Calculations on CsAgCl3 (I4/mmm) with r2SCANh yield a heat of formation of -1.32 eV atom⁻¹.

Calculations on KNa4F5 (I4/mmm) with r2SCAN+U yield a ρ of 2.72 g/cm3.

Calculations on Li2MgBi (F-43m) with r2SCAN yield a ρ of 4.59 g/cm3, an energy relative to the most stable decomposition products of 216 meV atom⁻¹ and a DOS at EF of 0.28 per eV per atom.

Calculations on YThTeBr5 (Pm) with r2SCAN+rVV10 yield a calculated energy band gap of 2.12 eV.

Calculations on Lu5IrTl4 (P4/mcc) with a learned potential, which relaxed it where DFT didn't yield a volume from machine-learning force field relaxation without DFT refinement of 24.99 Å3/atom, a formation energy (MLIP relaxation, no DFT) of -0.469 eV atom⁻¹ and a MLIP hull distance at the MLIP-optimized geometry of 66 meV atom⁻¹.

With PBEsol+DMFT at 600 K, paramagnetic, we obtain for Ca3Cr2O6 (C2/m) (double counting: following, kelvin: 600) a paramagnetic DFT+DMFT gap of 2.7 eV, a maximum persistent local magnetic moment along one axis in the paramagnetic state (DMFT) of 2.9 μ_B and a maximum DMFT instantaneous local moment √⟨m_z²⟩ of 3.08 μ_B.

Calculations on AlOCl (Pmmn) with r2SCAN, of the electrons alone yield an optical index n of 1.712 and an optical birefringence of 0.124.

Calculations on AlCrSbO6 (P42nm) with r2SCAN+U yield a volume per atom of 9.9 Å3/atom.

Calculations on CuBe4Al (F-43m) with r2SCAN yield a ρ of 3.70 g/cm3, an energy of cohesion of 3.87 eV atom⁻¹ and a DOS at EF of 0.12 per eV per atom.

With PBE, we obtain for La2YGa4Cl (I4/mcm) a heat of formation of -0.98 eV atom⁻¹.

Calculations on Ag7Tl3Te4 (Pm) with PBE yield a heat of formation of -0.08 eV atom⁻¹.

With r2SCAN, we obtain for Pd3Zn (I4/mmm) a ρ of 10.99 g/cm3, an energy relative to the most stable decomposition products of 24 meV atom⁻¹, an energy of cohesion of 3.78 eV atom⁻¹ and a DOS at EF of 0.56 per eV per atom.